Computed values

Crystal & Space group & System & Functional & Remark & Result \\
\hline
BaCa & P4/nmm & - & HISS & - & calculated energy band gap 0.00 eV \\
ordered GaP0.5As0.5 & - & thin film exposing the (0001) face, approximately 13 Å thick, with In on the outermost Ga sites & WC & - & vacuum work function 4.65 eV \\
Sc2FeZnB (scandium iron zinc boride) & C2/m & - & DFT-r2SCAN & - & net magnetization 0.16 μ_B/atom \\
Co2PdNi4 intermetallic & R-3m & (11-20) surface, t_film = 6.3 Å & DFT (LDA) & - & vacuum work function 4.47 eV \\
LuCd intermetallic & - & thin film exposing the (110) face, approximately 13 Å thick, with Hg on the outermost Cd sites & DFT-PBEsol & - & density of states within about 0.2 eV of the Fermi energy 0.752 states/eV per atom \\
YTe2 (yttrium telluride) & C2/m & - & optPBE-vdW & - & density of states within about 0.4 eV of the Fermi energy 0.405 states/eV per atom \\
InFeF3 & Pm-3m & - & DFT-PBEsol & - & a 4.133 angstrom \\
Si5C7 & Pm & neutral vacant Si site (site 4 of 5), 24-atom host supercell, Si-rich regime & OFR2 & doubtful: it includes the strain energy of another functional's geometry & energy of formation 2.89 eV \\